First-principles data

La2ZnZr3O10 (space group I-4m2, No. 119) was studied in DFT (PBE), where its V/N equals 14 Å^3/atom.

Within SevenNet-0 (machine-learned potential), Na2PO8I (space group P3, No. 143) is found to have a V/N of 28 Å^3/atom.